formula  case  functional  remark  maximum harmonic wavenumber ν̃_max of the defect atoms, host held fixed [cm^-1]  Bader charge of that F [e]
fluorine incorporated in place of oxygen in an amorphous In-Zn-O network (In-to-Zn ratio of 1 to 3)  charge +1, as a fluoride ion, with F bonded to In at 2.16 Å, In at 2.31 Å, Zn at 2.46 Å  r²SCAN  a learned potential made the glass  352  -0.81